Calculated properties

DD-PBE0 on HSE06 geometries predicts that a vanadium-on-silicon substitution neighboring an aluminum-on-silicon substitution in 4H-SiC (4H polytype, charge -1, spin 1/2, on the hexagonal site of Si and the quasi-cubic site of Si, about Cs symmetry, nucleus: Si with 4 C at 1.85 to 1.90 Å, 3.11 Å from the atom with the most spin, mean of 2 alike) (remark: the isotropic part lacks core polarization) has an isotropic part of the ²⁹Si hyperfine tensor of -24.8 MHz and an axial component b of the ²⁹Si hyperfine tensor (A∥ = a + 2b) of -1.73 MHz. DD-PBE0 on HSE06 geometries predicts that a substitutional beryllium impurity in diamond cubic Si (charge -1, spin 1/2, about Cs symmetry, nucleus: Si with 1 Be at 2.21 Å and 3 Si at 2.35 to 2.38 Å, 3.64 Å from the atom with the most spin, mean of 2 alike) (remark: probably depends on the cell's size; the isotropic part lacks core polarization) has an isotropic part of the ²⁹Si hyperfine tensor of -7.25 MHz and an axial component b of the ²⁹Si hyperfine tensor (A∥ = a + 2b) of -3.45 MHz. DD-PBE0 on HSE06 geometries predicts that a phosphorus-on-silicon substitution neighboring a magnesium-on-silicon substitution in beta-Si₃N₄ (space group P6₃/m) (charge 0, spin 1/2, about C1 symmetry, nucleus: Si with 4 N at 1.73 to 1.74 Å, 3.31 Å from the atom with the most spin) (remark: the isotropic part lacks core polarization) has an isotropic part of the ²⁹Si hyperfine tensor of 4.35 MHz and an axial component b of the ²⁹Si hyperfine tensor (A∥ = a + 2b) of -0.52 MHz. PBEsol on HSE06 geometries predicts that a zirconium-on-silicon substitution neighboring a carbon-on-oxygen substitution in quartz (SiO₂) (space group P3₂21) (charge +1, spin 1/2, about C1 symmetry, nucleus: Si with 4 O at 1.59 to 1.65 Å, 2.73 Å from the atom with the most spin) (remark: a lower, rearranged state exists; the isotropic part lacks core polarization) has an isotropic part of the ²⁹Si hyperfine tensor of -3.61 MHz and an axial component b of the ²⁹Si hyperfine tensor (A∥ = a + 2b) of -1.46 MHz.